YAl<sub>3</sub>N<sub>4</sub> [Cm, no. 8], Rh-for-Y substitution (Rh<sub>Y</sub>), chemically ordered alloy, growth conditions giving the lowest formation energy, Δμ(Rh) = -0.1 eV, Δμ(Y) = -2.89 eV with respect to elemental Rh and Y by r²SCAN with HSE06 band edges (remark: the host itself is unstable; the chemical potentials are unsure; the defect may not keep this charge in a larger cell; an unsure finite-size correction; not checked against measurements) -> formation energy with Fermi level at valence band top (charge -4) 16.39 eV
Ge4Se3S [P-1], interstitial Co, an ordered alloy, in the growth that favours it most, with chemical potentials relative to the elements of -0.9 eV for Co by r²SCAN+rVV10 with HSE06 band edges (remark: a lower state may be missing; not checked against measurements) -> formation energy with Fermi level at valence band top (charge +3) 1.24 eV, formation energy with Fermi level at valence band top (charge +2) 1.00 eV, formation energy with Fermi level at valence band top (charge +1) 1.18 eV, formation energy with Fermi level at valence band top (charge 0) 1.92 eV, formation energy with Fermi level at valence band top (charge -1) 2.73 eV, formation energy with Fermi level in mid gap 1.91 eV